Calculated properties

Formula; Symmetry; Case; Theory; Remark; Result
cubic gallium(III) antimonide (GaSb); F-43m, No. 216; struck Sb lattice atom, struck atom bonded to 4 Ga, 15.7 eV transferred, single event, 144 atoms per cell, 0 K, initial momentum along [0.17 -1 0.01], 48° off the direction to a bonded atom, Ga lying 4.8 Å downrange at a lateral offset of 1.8 Å; r2SCAN molecular dynamics; -; "number of vacant Ga sites left 0.00; number of vacant Sb sites left 0.00; number of atoms left out of place (interstitial, shifted or on another element's site) 2; number of atoms that took a like atom's site 0.00; final distance of the struck atom from its site 2.4 Å"
amorphous In-Zn oxide (In:Zn = 2:1); -; "In atom (bonded to 6 O; 3.70 Å from the defect) at an O vacancy (charge +2; the missing O was bonded to 3 In; nearest metals In at 2.3 Å, In at 2.3 Å, In at 2.4 Å, Zn at 3.1 Å and In at 3.6 Å)"; LAK on r2SCAN geometries; "such values missed their lab check, which had only other elements; a learned potential made the glass"; quadrupole coupling C_Q of ¹¹⁵In 110 MHz
a-In-Zn-O (cation ratio In:Zn = 5:1); -; In atom (bonded to 6 O at 2.06 to 2.30 Å), pristine structure from quench run 6; HSE06 on r2SCAN geometries; "such values missed their lab check, which had only other elements; a learned potential made the glass"; quadrupole coupling C_Q of ¹¹⁵In -150 MHz
SiI2OCH(CH3)2* → CH3CH(CH3)O* + SiI2* on the Si/Ti-terminated C54-TiSi2(131) surface, indexed with a < b < c; -; -; r2SCAN+rVV10//rev-vdW-DF2; not checked against measurements; reaction energy (each species adsorbed separately) -0.09 eV
magnesia (MgO); -; substitutional gallium impurity at the magnesium site next to a vacant oxygen site, charge 0, spin 1/2, about C4v symmetry, nucleus: O with 5 Mg at 2.09 to 2.10 Å and 1 Ga at 2.34 Å, 2.34 Å from the atom with the most spin; HSE06; -; net p spin on the atom (in its PAW sphere) 0.030 electrons
adsorbate-free Ir(111); -; "C atom (bonded to H, 2 C and Co; C-C 1.50 to 1.51 Å, C-Co 2.02 Å) of intact adsorbed CoCp2, surface concentration Γ = 0.98 nm⁻²"; r2SCAN+rVV10; "partly dissociated, with a bond stretched by over 18%; may be in another magnetic state"; "bond length C-H 1.10 Å; height above the adsorbate-free surface's top heavy atom 2.6 Å"
hafnium zirconate (HfZrO4); Pc, No. 7; substitutional lanthanum impurity at the hafnium site next to a substitutional tantalum impurity at the hafnium site, ordered alloy, lowest-energy configuration for each charge state; HSE06; "the spin is unsure; its two charges lie on unlike sites or axes; not checked against measurements"; "transition level above valence band (-1/-2) 5.18 eV; pressure coefficient of the transition level's height above the valence band (-1/-2) 5 meV/GPa; pressure coefficient of the transition level's depth below the conduction band (-1/-2) 6 meV/GPa"
perovskite KTaO3; -; (110) film at 0% biaxial strain, space group Pm-3m; G0W0@PBEsol on r2SCAN+rVV10 geometries; not checked against measurements; computed band gap 3.80 eV
H3O⁺-promoted acid hydrolysis of the Si-Cl bond of the halogen-etched Si model cluster Si(SiH3)3-Cl in water; -; direct path (no adduct), 1 extra explicit water, 1 M etchant; LC-ωPBE-D3(BJ)/SMD//B3LYP-D4; "this method missed its lab check; no saddle was found, so a constrained structure stands in for it; with so few waters the separated reactants lie too high, so the etchant seems too reactive"; Gibbs energy of the transition state relative to the separated reactants (Si-O forms and Si-Cl breaks, 25 °C) 119.0 kJ/mol
single gold adatom at the B-type step edge, with its triangular microfacet, on rhodium (111); -; -; transition-state theory on RPBE with PBEsol's prefactor; "the same calculation in r2SCAN+rVV10 missed its lab check on barriers; only a scale, as the barrier is under 3 kT"; "rate per path of hopping on the terrace (250 °C) 9.4e+10 s⁻¹; rate per path of hopping on the terrace (400 °C) 1.6e+11 s⁻¹"
bare GaAs(110); -; "etch step (*As)2(*AsH)GaF → the surface without it + GaF(g) (GaF leaving; once the site has reacted with 1 HF), 1.35 nm² cell"; r2SCAN+rVV10; its k-points omit Γ, so the gap may be too wide; "highest occupied level of the slab (before the step, relative to vacuum) -5.75 eV; lowest unoccupied level of the slab (before the step, relative to vacuum) -4.04 eV; highest occupied level of the slab (after the step, with any gaseous product gone, relative to vacuum) -5.48 eV; lowest unoccupied level of the slab (after the step, with any gaseous product gone, relative to vacuum) -4.13 eV"
gaseous TeH(NiPr2)⁻; -; doublet, in loosely held pieces, anion of: (diisopropylamido)hydridotellurium; ωB97X-D3(BJ); -; zero-point energy 5.392 eV
bare Cu(111); -; Ni atom (bonded to 4 C, and to 3 Cu of the surface) of intact adsorbed Ni(CO)4, coverage 1.14 per nm²; RPBE ΔSCF on r2SCAN+rVV10 geometries; "not checked against measurements; less sure for a transition metal in a compound"; core-level Ni 2p3/2 binding-energy shift (relative to Ni bonded to 4 C in gaseous Ni(CO)4, after adding the adsorbate-free surface's work function) -2.79 eV
corundum (aluminium oxide); -; substitutional carbon impurity at the aluminum site next to a substitutional yttrium impurity at the aluminum site, charge 0, spin 1/2, about C1 symmetry, nucleus: Y with 7 O at 1.98 to 2.98 Å, part of the defect, 3.19 Å from the atom with the most spin; PBEsol on HSE06 geometries; the isotropic part lacks core polarization; "isotropic ⁸⁹Y hyperfine coupling a -10.5 MHz; axial ⁸⁹Y hyperfine coupling b (A∥ = a + 2b) -0.78 MHz"
H interstitial near the Si(001) interface with Al2O3; -; 7.9 Å into the Si from interface 2, lower (001) face of Si against Al2O3, bonded to 2 Si at charge +1 and to 1 Si at charge -1; HSE06; "one site in one model; a metastable level; this method missed its lab check; includes rebonding"; "vertical level above valence band of Si (charge -1 to 0) 0.35 eV; relaxation energy after the vertical transition (charge -1 to 0) 0.35 eV; mass-weighted displacement ΔQ between the charge states (0/-1) 5.1 amu^½ Å"
Lu(iPr-guan)3 molecular solid; -; P-1 molecular solid, 2 f.u. in each primitive cell, hypothetical packing borrowed from the analogous erbium compound; r2SCAN+rVV10//rev-vdW-DF2; "the same calculation in rev-vdW-DF2 missed its lab check on differences between like compounds; melting and decomposition are ignored"; "log10 of the vapor pressure in Pa (25 °C) -9.0; log10 of the vapor pressure in Pa (150 °C) -1.0; log10 of the vapor pressure in Pa (200 °C) 1.0; log10 of the vapor pressure in Pa (250 °C) 2.6; sublimation temperature at a vapor pressure of 1 Torr 507 K"